Computed values

quartz (silicon dioxide) (space group P3_221, #154), S_O–Sn_Si complex, ground-state structure at each charge state q by r2SCAN meta-GGA (remark: not checked against measurements) => (0/−) CTL above the VBM 5.15 eV, shift per unit pressure of the (0/-1) defect level measured from the valence band edge, ET − EV 73 meV/GPa, pressure dependence of the (0/-1) level depth below EC, d(EC − ET)/dP 20 meV/GPa